DFT results

Y2CoGe3 (Cm) / GGA-PBEsol / near-Fermi-level density of states (DOS, window half-width ≈ 0.2 eV) 0.564 states/eV per atom / GH 50.66 GPa / polycrystalline Young's modulus (Hill) 129.1 GPa / orientationally averaged unscreened plasma frequency 2.776 eV / ρ0λ averaged over transport directions 21.60 10⁻¹⁶ Ω m² / Voigt-Reuss-Hill Poisson ratio ν_VRH 0.274
MgYAuGa (F-43m) / HSE / B0 76 GPa
YPtAl (P-62m) / PET-OMAD-S (machine-learned potential) / GH 34.52 GPa / polycrystalline Young's modulus (Hill) 93.80 GPa / elastic modulus C11 147.4 GPa / elastic modulus C12 76.51 GPa / elastic modulus C13 102.6 GPa / elastic modulus C33 140.6 GPa
Ru2Ni (P-3m1), +1.6% biaxial strain parallel to (0001) / r²SCAN / phonon resistivity ρph perpendicular to c at T = 300 K 17.34 μΩ-cm / c-axis ρe-ph at 300 K 26.49 μΩ-cm / λ 0.876 / conduction-electron mean free path at 300 K 2.743 nm
Ti3NiPd2Ge3 (Amm2) / HSE / near-Fermi-level density of states (DOS, window half-width ≈ 0.4 eV) 0.364 states/eV per atom / GH 75.50 GPa / polycrystalline Young's modulus (Hill) 197.2 GPa / highest phonon frequency at q = 0 for the cell used in the calculation 286.6 1/cm / E_mix (ref. TiPdGe and TiNiGe, both P-62m) 1.618 meV atom⁻¹ / Voigt-Reuss-Hill Poisson ratio ν_VRH 0.306
Si6CSn2Ge3 (C2), +1.6% biaxial strain in the (001) plane, other dimensions held / GGA-PBEsol / lowest optical-branch frequency at the BZ center (negative for an imaginary mode) 71.07 1/cm
V4Cr (R-3m) / MACE-MPA-0 (machine-learned potential) / average volume per atom 12.9 Å³ per atom
ZnTiO3 (P-1) / HSEsol / computed minimum direct band gap 4.940 eV; vs experiment: ZnTiO3 (R-3): band gap 3.1 eV
HfZr2 (P6/mmm) / r²SCAN / cell parameter a 5.008 Å / cell parameter along the c axis 3.127 Å / density ρ 8.823 g/cm³ / average nearest-neighbour interatomic distance 2.970 Å / shortest bond length from Zr to its first coordination sphere 2.892 Å / first-shell Zr bond distance (max.) 3.287 Å
NaInS2 (P-3m1) / PET-MAD-S 1.6 (machine-learned potential) / lowest optical-branch frequency at the BZ center (negative for an imaginary mode) 98.89 1/cm / isotropic average of the lattice thermal conductivity tensor at 300 K 3.021 W m-1 K-1 / lattice thermal conductivity perpendicular to the c axis at 300 K 3.482 W m-1 K-1 / lattice thermal conductivity in the c direction at 300 K 2.097 W m-1 K-1 / Tr(κL)/3 at 300 K with zero isotopic mass variance 3.024 W m-1 K-1
WAlO4 (Cmmm), under uniaxial strain of -3% in the [001] direction / GGA-PBEsol / lowest optical-branch frequency at the BZ center (negative for an imaginary mode) 143.0 1/cm
SrCaPt2Al (Imm2) / HISS+SOC / computed bandgap 0.00 eV
K3AuO2 (Ibam) / GGA-PBEsol (remark: without LO-TO splitting) / highest-frequency Γ mode without LO–TO splitting 497 1/cm
ZrSn2Se6 (R-3) / HSE06+D3(BJ) / lowest optical-branch frequency at the BZ center (negative for an imaginary mode) 14.62 1/cm
Sc2AuIn (P4/mmm) / GGA-PBEsol / average volume per atom 20.3 Å³ per atom
WNbRuCu (P2/m) / GGA-PBEsol / Voigt-Reuss-Hill Poisson ratio ν_VRH 0.344 / polycrystalline P-wave velocity 5.416 km s⁻¹ / transverse wave speed cT in a polycrystalline solid 2.644 km s⁻¹ / ΘD (elastic) 362.9 K